transition-state theory on r²SCAN+rVV10 gives the reaction MoCl5 → MoCl4* + Cl* at a full inhibitor layer of pyridine (bound by pyridine → C5H4N* + ½ H2; 4.7 per nm²) on W (110), bare (1.48 nm² cell, gas at 10 Pa) (remark: not checked against measurements; each molecule is taken to wait as the bound ion; from a constrained structure, not a true saddle; the inhibitors move aside, over an unknown barrier; the top may be a constrained point on the way into the layer; with estimated vibrations) a log10 of the backward rate constant (s⁻¹) at 400 °C of 9.1.